DFT results

CaMg2Bi2 in P-3m1, #164 / GGA-PBEsol / modulus of rigidity (Hill average): 24.02 GPa / E_Hill: 59.59 GPa / elastic stiffness constant C11: 72.64 GPa / elastic stiffness constant C12: 26.23 GPa / elastic stiffness constant C13: 21.38 GPa
BaAl2SnO6 in I-42m, #121 / MACE-MPA-0+D3(BJ) (machine-learned potential) / cell volume per atom: 11.2 Å³ per atom
La2RuAlO6 in P4/mmm, #123 / HSE03 / magnetic moment: 0.10 μB/atom
BaF2 in Fm-3m, on the lattice of SrF2 / GW (G0W0@PBE) / computed bandgap: 10.15 eV [observed: unstrained BaF2 (cubic fluorite, Fm-3m): band gap 11.0 eV]
ordered Si0.5Ge0.5O2 in I4_1md, #109, +2% [001] uniaxial strain, lateral dimensions fixed / GGA-PBEsol / mean NN distance: 1.807 Å / minimum distance from Ge to its nearest neighbors: 1.883 Å / distance from Ge to its farthest first-shell neighbor: 1.902 Å
ordered YAl2.5In0.5 in I4/mmm, #139 / r2SCAN+SOC / N(E) within ~0.2 eV of EF: 0.317 states/eV per atom / modulus of rigidity (Hill average): 65.00 GPa / E_Hill: 152.3 GPa / elastic stiffness constant C11: 167.3 GPa / elastic stiffness constant C12: 32.18 GPa / elastic stiffness constant C13: 33.35 GPa
B2NP in R3m, #160 / GGA-PBE / direction-averaged hole mass mh (harmonic mean): 0.303 m0
HfGeO4 in Cmmm / MACE-MPA-0+D3(BJ) (machine-learned potential) / modulus of rigidity (Hill average): 105.4 GPa / E_Hill: 269.4 GPa / Hill-averaged Poisson ratio: 0.278 / longitudinal sound speed in the polycrystalline material: 6.583 km/s / isotropic aggregate VS: 3.649 km/s / Debye temperature (elastic): 543.8 K